crystal	symmetry	system	functional	result	observed
Fe2GeNb4	P6/mmm, #191	-	PBEsol	density 8.94 g/cm³; states at Fermi level 0.93 per eV per atom	-
F15H3K3NOTi2	P1, #1	-	r2SCAN	density 2.51 g/cm³; energy above competing phases 27 meV/atom; cohesive energy 4.30 eV/atom	-
A15 Nb3Os	Pm-3n	-	r2SCAN	density 11.43 g/cm³; energy above competing phases -60 meV/atom; cohesive energy 7.16 eV/atom; states at Fermi level 0.65 per eV per atom	density = 11.59 g/cm³
Cr6Ru	R-3m, #166	-	r2SCAN	density 7.47 g/cm³; energy above competing phases 69 meV/atom; cohesive energy 3.82 eV/atom; states at Fermi level 0.23 per eV per atom	-
AsLiN2	I-42d, #122	-	r2SCAN	density 4.21 g/cm³; energy above competing phases 49 meV/atom; cohesive energy 3.75 eV/atom	-
MgReN3	Cc	-	r2SCAN	density 4.34 g/cm³; cohesive energy 5.05 eV/atom	-
MgO6PdV2	C2/m, #12	-	r2SCAN+U	density 3.97 g/cm³; energy above competing phases 146 meV/atom	-
YSnVS5	P21/m	-	r2SCAN+rVV10	density 4.16 g/cm³; energy above competing phases 55 meV/atom; cohesive energy 4.81 eV/atom	-
molybdenum mononitride	Pnma, #62	spin-unpolarized	r2SCAN	density 9.08 g/cm³; cohesive energy 5.72 eV/atom; states at Fermi level 0.357 per eV per atom	MoN (hexagonal): density = 9.18 g/cm³ (theoretical density)
SrAu2O4	I41/a	-	r2SCAN+rVV10	density 9.37 g/cm³; energy above competing phases -218 meV/atom; cohesive energy 4.28 eV/atom	-
C2MoNb	R-3m, #166	-	r2SCAN	density 8.25 g/cm³; cohesive energy 7.13 eV/atom; states at Fermi level 0.313 per eV per atom	-
cubic sodium tetraselenoantimonate	-	-	r2SCAN+rVV10	density 4.11 g/cm³; energy above competing phases -3 meV/atom; cohesive energy 3.00 eV/atom	-